When a 180°-twisted PtSe2 bilayer shifted halfway from AbC AcB to AbC BaC stacking (anions in capital letters, lowest plane first, electric field D/ε0 applied along the stacking axis, positive bottom to top, atoms not allowed to move) is calculated with r²SCAN+rVV10 (remark: not checked against measurements), the energy relative to AbC AcB stacking at 2 V/nm is 26.05 meV per unit cell.